Relaxed structures from a DFT study of S on As's site next to Zn on Ga's site in GaAs (F-43m)

They can include metastable forms, forms that only their symmetry keeps from distorting, and reference structures, such as a clean host or a free molecule. Many lattices were held, and may come from another functional. Learned potentials proposed many of the starting structures, and made any amorphous part.

A supercell with the defect (107 As, 107 Ga, 1 S and 1 Zn atoms), relaxed in r2SCAN:
216
Lattice="0 0 -17.0037 17.0042 0 0 0 -17.0043 0" pbc="T T T"
Zn 0.008 -16.996 -16.995
Ga 2.842 -14.16 -16.999
Ga 11.338 -5.666 -17.001
Ga 14.192 -2.812 -16.981
As 7.089 -15.588 -15.587
As 12.759 -15.589 -15.589
As 4.247 -12.757 -15.575
As 9.92 -12.753 -15.587
As 15.597 -12.775 -15.607
As 1.416 -9.915 -15.588
As 7.081 -9.923 -15.586
As 12.76 -9.926 -15.587
As 4.25 -7.083 -15.587
As 9.918 -7.086 -15.587
As 15.587 -7.082 -15.588
As 1.415 -4.244 -15.589
As 7.077 -4.243 -15.587
As 12.756 -4.248 -15.589
As 4.228 -1.406 -15.607
As 9.921 -1.417 -15.588
As 15.61 -1.392 -15.585
S 1.454 -15.551 -15.55
Ga 2.844 -16.999 -14.16
Ga 0.004 -14.16 -14.161
Ga 5.682 -14.17 -14.17
Ga 11.341 -14.177 -14.176
Ga 2.834 -11.323 -14.17
Ga 8.504 -11.337 -14.172
Ga 14.183 -11.35 -14.17
Ga 5.667 -8.5 -14.172
Ga 11.34 -8.506 -14.17
Ga 17.002 -8.497 -14.171
Ga 2.827 -5.663 -14.177
Ga 8.498 -5.664 -14.17
Ga 14.168 -5.666 -14.17
Ga 5.654 -2.821 -14.17
Ga 11.338 -2.837 -14.17
Ga 16.97 -2.837 -14.186
Ga 8.508 -0.002 -14.17
Ga 14.167 -0.034 -14.185
As 4.248 -15.575 -12.756
As 9.921 -15.587 -12.753
As 15.598 -15.607 -12.776
As 1.429 -12.756 -12.757
As 7.087 -12.751 -12.751
As 12.755 -12.756 -12.756
As 4.253 -9.917 -12.751
As 9.919 -9.92 -12.754
As 15.588 -9.92 -12.756
As 1.417 -7.083 -12.754
As 7.084 -7.084 -12.754
As 12.753 -7.086 -12.753
As 9.918 -4.251 -12.753
As 4.247 -4.249 -12.757
As 1.397 -1.406 -12.776
As 7.084 -1.416 -12.755
As 15.587 -4.257 -12.746
As 12.746 -1.417 -12.746
Ga 14.184 -14.17 -11.35
Ga 2.834 -2.821 -11.35
Ga 2.834 -14.171 -11.322
Ga 8.504 -14.172 -11.336
Ga 5.669 -11.335 -11.335
Ga 11.339 -11.338 -11.337
Ga 16.998 -11.339 -11.339
Ga 2.832 -8.5 -11.337
Ga 8.503 -8.501 -11.337
Ga 14.169 -8.502 -11.336
Ga 5.667 -5.666 -11.337
Ga 11.336 -5.668 -11.336
Ga 17.003 -5.67 -11.333
Ga 8.502 -2.835 -11.336
Ga 14.168 -2.837 -11.337
Ga 0.001 0.001 -11.331
Ga 5.666 -0.006 -11.338
Ga 11.334 -0.001 -11.332
As 1.416 -15.588 -9.915
As 7.081 -15.587 -9.923
As 12.761 -15.587 -9.927
As 4.253 -12.751 -9.917
As 9.92 -12.754 -9.92
As 15.588 -12.755 -9.92
As 1.417 -9.923 -9.923
As 7.085 -9.919 -9.919
As 12.753 -9.919 -9.92
As 4.25 -7.084 -9.92
As 9.919 -7.085 -9.919
As 15.587 -7.086 -9.918
As 7.085 -4.251 -9.92
As 12.752 -4.251 -9.918
As 1.417 -4.243 -9.927
As 4.249 -1.416 -9.92
As 9.917 -1.417 -9.917
As 15.586 -1.417 -9.92
Ga 5.668 -14.172 -8.5
Ga 11.341 -14.171 -8.505
Ga 17.002 -14.171 -8.496
Ga 2.832 -11.337 -8.5
Ga 8.503 -11.337 -8.501
Ga 14.169 -11.336 -8.502
Ga -0.001 -8.504 -8.504
Ga 5.667 -8.501 -8.501
Ga 11.337 -8.502 -8.501
Ga 2.834 -5.664 -8.506
Ga 8.503 -5.668 -8.501
Ga 14.171 -5.667 -8.5
Ga 0.001 -2.833 -8.501
Ga 5.668 -2.835 -8.502
Ga 11.338 -2.833 -8.499
Ga 2.834 -0.002 -8.496
Ga 8.501 -0.001 -8.503
Ga 14.172 0.001 -8.501
As 4.251 -15.587 -7.083
As 9.918 -15.587 -7.086
As 15.587 -15.588 -7.083
As 1.417 -12.753 -7.084
As 7.084 -12.754 -7.084
As 12.753 -12.754 -7.086
As 4.25 -9.92 -7.085
As 9.919 -9.919 -7.085
As 15.587 -9.917 -7.087
As 1.417 -7.086 -7.087
As 7.085 -7.085 -7.085
As 12.753 -7.084 -7.084
As 4.251 -4.251 -7.086
As 9.92 -4.251 -7.084
As 15.588 -4.249 -7.084
As 1.416 -1.417 -7.083
As 7.087 -1.417 -7.087
As 12.755 -1.416 -7.083
Ga 11.339 -17.002 -5.665
Ga 2.828 -14.177 -5.663
Ga 8.499 -14.171 -5.663
Ga 14.168 -14.171 -5.665
Ga -0.002 -11.333 -5.67
Ga 5.667 -11.338 -5.666
Ga 11.336 -11.336 -5.668
Ga 2.834 -8.506 -5.664
Ga 8.503 -8.502 -5.667
Ga 14.171 -8.5 -5.667
Ga 0.003 -5.666 -5.666
Ga 5.668 -5.668 -5.668
Ga 11.339 -5.666 -5.665
Ga 2.834 -2.837 -5.666
Ga 8.505 -2.833 -5.667
Ga 14.177 -2.828 -5.66
Ga -0.001 -0.002 -5.66
Ga 5.671 -0.001 -5.67
As 9.918 -12.754 -4.251
As 15.587 -12.746 -4.258
As 7.084 -9.919 -4.251
As 12.752 -9.917 -4.252
As 4.25 -7.086 -4.251
As 9.92 -7.084 -4.251
As 7.086 -4.251 -4.252
As 4.258 -1.417 -4.258
As 1.415 -15.589 -4.245
As 7.077 -15.587 -4.243
As 12.756 -15.589 -4.248
As 4.247 -12.756 -4.25
As 1.417 -9.926 -4.244
As 15.587 -7.083 -4.25
As 1.415 -4.248 -4.248
As 12.755 -4.249 -4.249
As 9.92 -1.416 -4.249
As 15.59 -1.414 -4.24
Ga 14.192 -16.982 -2.812
Ga 5.654 -14.17 -2.821
Ga 11.339 -14.171 -2.836
Ga 16.971 -14.186 -2.837
Ga 2.834 -11.35 -2.821
Ga 8.502 -11.337 -2.835
Ga 14.168 -11.338 -2.837
Ga 0.001 -8.501 -2.833
Ga 5.668 -8.502 -2.835
Ga 11.337 -8.5 -2.833
Ga 2.834 -5.666 -2.836
Ga 8.505 -5.667 -2.833
Ga 14.176 -5.659 -2.828
Ga 0.024 -2.812 -2.812
Ga 5.667 -2.837 -2.837
Ga 11.344 -2.828 -2.828
Ga 2.819 -0.034 -2.837
Ga 8.503 0.001 -2.832
As 4.228 -15.606 -1.406
As 9.922 -15.588 -1.417
As 15.611 -15.585 -1.393
As 1.397 -12.775 -1.407
As 7.084 -12.755 -1.416
As 12.746 -12.746 -1.418
As 4.248 -9.92 -1.416
As 9.917 -9.917 -1.417
As 15.586 -9.919 -1.418
As 1.416 -7.082 -1.418
As 7.086 -7.087 -1.417
As 12.754 -7.083 -1.417
As 4.258 -4.257 -1.418
As 9.92 -4.249 -1.417
As 15.59 -4.239 -1.415
As 1.419 -1.392 -1.394
As 7.084 -1.418 -1.418
As 12.764 -1.414 -1.414
Ga 8.508 -14.171 -0.002
Ga 14.167 -14.186 -0.034
Ga 0 -11.331 0
Ga 5.665 -11.339 -0.006
Ga 11.334 -11.333 -0.002
Ga 2.833 -8.497 -0.002
Ga 8.5 -8.504 0
Ga 14.171 -8.501 0.001
Ga 5.671 -5.67 -0.002
Ga 17.002 -5.66 -0.002
Ga 2.818 -2.837 -0.034
Ga 8.503 -2.833 0.001
Ga 5.673 0.001 0.001
Ga 11.344 -0.002 -0.001
